SiCl2CH3 adsorbed on CoSi2(110) exposing both Co and Si atoms by rev-vdW-DF2 -> d_min(Si–Co), adsorbate Si to surface Co 2.23 Å, intra-adsorbate C–H bond length 1.10 Å, intra-adsorbate C–Si bond length 1.87 Å, max. Si-Cl bond length (adsorbate) 2.17 Å